Computed values

* AgCuBr$_2$ [P$\bar{4}$m2]: GFN1-xTB (tight binding) (remark: doubtful: the cell and its end members may not have kept one structure) mixing enthalpy with respect to F$\bar{4}$3m AgBr and F$\bar{4}$3m CuBr -15.15 meV/atom
* Cu, (110) surface plane, film thickness 8.9 Å: GGA-PBE surface formation energy 1.9 J m⁻²; vs expt.: Cu (Fm-3m): mean surface energy = 1.65 J/m²
* MgGeNP [P3m1]: r²SCAN average electronic part of the relative permittivity 7.121, directionally averaged long-wavelength refractive index 2.668
* fcc Sc, substitutional tantalum, 1 in every 27 substituted: vdW-DF (remark: doubtful: it includes the strain energy of another functional's geometry) substitution energy 0.4 eV
* BiSb3Te6, neutral Te vacancy (site 6 of 6) in a sheet, 20-atom cell, from the pure elements: GGA-PBEsol E$_{form}$ 1.3 eV
* Ga$_3$PAs$_2$ [Imm2], (100) surface plane, film thickness 5.9 Å: GGA-PBE (remark: doubtful: it includes the strain energy of another functional's geometry) surface formation energy 0.7 J m⁻²
* LiCaAs [P$\bar{6}$2m], (10$\bar{1}$0) surface plane, film thickness 6.2 Å: HSE06@PBE ionization potential 3.4 eV
* beta-Si$_3$N$_4$, selenium at the nitrogen position (site 2 of 2), 1 in every 16 substituted: DFT-LDA calculated max. energy gap near E$_F$ 2.291 eV, calculated highest occupied to lowest unoccupied eigenvalue gap 0.000 eV; vs expt.: undoped Si3N4 (amorphous): band gap = 5.0 eV (stoichiometric)
* TiSi [Cmmm], (100) surface plane, film thickness 3.6 Å: GGA-PBEsol surface formation energy 1.8 J m⁻²
* In$_2$SeS [P3m1], two-dimensional structure, 3 layers thick: PBE+D3(BJ) energy of cleavage 0.3 J m⁻²
* MoNbZr$_2$N$_4$ [Pmm2], neutral hydrogen interstitial, supercell size: 32 atoms: optB86b-vdW DOS within ~0.4 eV of E$_F$ 0.336 states/eV per atom
* SiSn [R$\bar{3}$m]: GGA-PBEsol lattice parameter a 4.176 Å, unit cell dimension c 21.21 Å
* WNbCN [P3m1], (11$\bar{2}$0) surface plane, film thickness 7.4 Å: BLYP work function φ 3.7 eV
* Nb$_2$CN [R$\bar{3}$m], neutral carbon vacancy defect, supercell size: 28 atoms: GGA-PBEsol average nearest-neighbor outward relaxation at the defect site 0.011 Å, maximum host-atom displacement 0.045 Å
* NbO [Pm$\bar{3}$m], bismuth at the niobium position, 1 in every 12 substituted: r²SCAN DOS within ~0.4 eV of E$_F$ 0.352 states/eV per atom
* PbSi$_2$C$_3$ [P6$_3$mc], neutral silicon-on-lead antisite defect, 36-atom cell, μ$_i$ = μ$_i$(pure element): TPSS (remark: doubtful: it includes the strain energy of another functional's geometry) E$_{form}$ -5.2 eV